Simulation summary

## PdTi2S6 (space group #2), two-dimensional crystal, 2 layers
rVV10 results
ionization potential: 5.77 eV

## NaSO4(001) slab (space group #2), 11.5 Å film
r2SCAN+D3(BJ) results
ionization potential: 7.71 eV